Calculated properties

Zr2AuIn2 (I41/amd); r2SCAN; magnetic moment 0.0 Bohr magnetons per atom
Ti6VTc3O20 (I41md); r²SCAN+U; Js 0.00 T; ferromagnetic stabilization energy relative to the lowest competing magnetic order -46.6 meV per magnetic atom